First-principles data

Sr4ZnCdP2As2 (Pm) by HSE06 (remark: doubtful: the cell and its end members may not have kept one structure) -> E_mix (ref. Sr₂ZnPAs and Sr₂CdPAs, both P21/m) 12.00 meV atom⁻¹